Crystal & Space group & Case & Functional & Remark & Result \\
\hline
W2B & I4/mcm & +1.5% uniaxial strain along [100] & r2SCAN & without LO-TO splitting & top zone-centre optical mode 586 1/cm \\
Ga2Al3N5 & I4/mmm & at 2 GPa & PBEsol & - & cell volume per atom 9 Å^3/atom \\
CoNiAg & I4mm & - & r2SCAN & without LO-TO splitting & top zone-centre optical mode 259 1/cm \\
MgCu2SnSeTe3 & Cm & - & PET-MAD-S 1.6+D3(BJ) (machine-learned potential) & - & cell volume per atom 28 Å^3/atom \\
Mg5Se2Te3 & I-4m2 & - & r2SCAN+D4 & - & calculated bandgap energy 2.9 eV \\
MgMn2Hg2Te5 & Imm2 & - & r2SCAN & not the ground state & orientationally averaged effective hole mass (harmonic average) 0.257 m_0; largest local spin magnetic moment μ_spin 4.567 μ_B \\
Rb2NaAlF6 & P-3m1 & - & PBEsol & - & min. optical phonon freq. at Γ (imag. as negative) 44.00 1/cm; one-third of the trace of the high-frequency dielectric tensor 1.886; long-wavelength index of refraction (isotropic average) 1.373; linear birefringence (e-ray index minus o-ray index) -0.030 \\
NbAu & Cmme & - & MACE-MPA-0 (machine-learned potential) & without LO-TO splitting & top zone-centre optical mode 212 1/cm \\
InGa3P2Sb2 & R3m & - & PBEsol & - & cell volume per atom 26 Å^3/atom \\
ScInGaN3 & P3m1 & +0.75% uniaxial strain along [0001] & PBE0 & - & calculated minimum direct band gap 3.498 eV \\
TiTa2NbC4 & Pmm2 & - & PBEsol & - & Debye temperature from elastic constants 681.7 K \\
MoCo2NiAl2 & I4mm & - & SevenNet-l3i5 (machine-learned potential) & - & shear sound speed (polycrystalline) 3.089 km s⁻¹; Debye temperature from elastic constants 446.5 K \\
W5Ag & Cmmm & -2% biaxial strain in the (001) plane & HSE06 & without LO-TO splitting & top zone-centre optical mode 212 1/cm \\
Sr4Zr3PbO12 & Im-3m & - & BEEF-vdW & - & compression modulus 137 GPa \\
In4BAs4Sb & R3m & - & r2SCAN & - & ΔEf -0.2 eV atom⁻¹ \\
NbO & Pm-3m & +3% biaxial strain in the (110) plane, other dimensions held & PBEsol & - & min. optical phonon freq. at Γ (imag. as negative) 128.6 1/cm \\
Zn2SSe & I4_1/amd & at 2 GPa & SevenNet-l3i5 (machine-learned potential) & - & cell volume per atom 18 Å^3/atom \\
Cd5ZnSeS3Te2 & Cm & -2% biaxial strain in the (010) plane & HSE06 & without LO-TO splitting & top zone-centre optical mode 299 1/cm \\
W6PtAl & Pm-3 & on the lattice of Nb6PtAl & PBEsol & - & resistivity ρ at 300 K 55 μΩ-cm \\
MgZn3S2Se2 & R-3m & - & r2SCAN & - & min. optical phonon freq. at Γ (imag. as negative) -50.42 1/cm \\
In2Ga2AsSb2P & Pm & - & HISS & - & cell volume per atom 27 Å^3/atom \\
SrCaAu2Ga2 & P-3m1 & - & MACE-MPA-0 (machine-learned potential) & - & cell volume per atom 24 Å^3/atom \\
MnPd & Cmmm & - & LDA & not the ground state & net magnetic moment μ 2.1 μB/atom \\
Zn7Al & Fm-3m & - & LDA & - & density of electronic states g(E) within roughly 0.2 eV on either side of the Fermi level 0.267 states/eV per atom \\